Calculated properties

cesium rubidium potassium oxide (CsRbK<sub>4</sub>O<sub>3</sub>) [I4mm] | DFT (r2SCAN) | ρ 3.45 g cm⁻³ | atomization energy per atom 2.60 eV atom⁻¹
hafnium manganese cobalt hydride (HfMnCo<sub>2</sub>H) [Immm] | DFT (r2SCAN) | ρ 9.99 g cm⁻³ | atomization energy per atom 4.59 eV atom⁻¹ | Fermi-level density of states 0.24 per eV per atom
double perovskite Ca<sub>2</sub>FeOsO<sub>6</sub> [P2<sub>1</sub>/c] | DFT (r2SCAN) | ρ 6.18 g cm⁻³ | atomization energy per atom 5.64 eV atom⁻¹
radium titanium technetium oxide (Ra<sub>2</sub>TiTcO<sub>6</sub>) [Amm2] | DFT (r2SCAN) | ρ 8.44 g cm⁻³ | decomposition energy (negative if stable) 21 meV/atom | atomization energy per atom 5.88 eV atom⁻¹
lithium nickel osmium oxide (LiNi<sub>2</sub>OsO<sub>6</sub>) [Pmn2<sub>1</sub>] | DFT (r2SCAN) | ρ 6.82 g cm⁻³ | atomization energy per atom 4.89 eV atom⁻¹ | Fermi-level density of states 0.055 per eV per atom
Y<sub>12</sub>Fe<sub>2</sub>Cu<sub>2</sub>Ag<sub>3</sub> intermetallic [Immm] | DFT (r2SCAN) | ρ 5.57 g cm⁻³ | atomization energy per atom 4.04 eV atom⁻¹ | Fermi-level density of states 0.714 per eV per atom
half-Heusler LiMgBi [F-43m] | r2SCAN+rVV10 | ρ 5.21 g cm⁻³ | decomposition energy (negative if stable) 179 meV/atom | atomization energy per atom 2.34 eV atom⁻¹
lithium hexafluoroplumbate [P-31m] | r2SCAN+rVV10 | ρ 5.60 g cm⁻³ | decomposition energy (negative if stable) -79 meV/atom | atomization energy per atom 3.97 eV atom⁻¹
lithium copper selenide (Li<sub>3</sub>Cu<sub>8</sub>Se<sub>8</sub>) [P4/mmm] | r2SCAN+rVV10 | ρ 5.32 g cm⁻³ | decomposition energy (negative if stable) 98 meV/atom | atomization energy per atom 3.51 eV atom⁻¹ | Fermi-level density of states 0.50 per eV per atom
Ag17Te2 [P-1], no spin | r2SCAN+rVV10 | ρ 9.49 g cm⁻³ | atomization energy per atom 3.10 eV atom⁻¹ | Fermi-level density of states 0.204 per eV per atom
sodium cobalt hydride (Na<sub>5</sub>Co<sub>3</sub>H<sub>12</sub>) [Im-3m] | DFT-PBE | ρ 2.91 g cm⁻³ | decomposition energy (negative if stable) 80 meV/atom | atomization energy per atom 2.49 eV atom⁻¹ | Fermi-level density of states 0.20 per eV per atom
LiBiPoI<sub>2</sub> [R3m] | optB86b-vdW | ρ 6.17 g cm⁻³ | decomposition energy (negative if stable) 27 meV/atom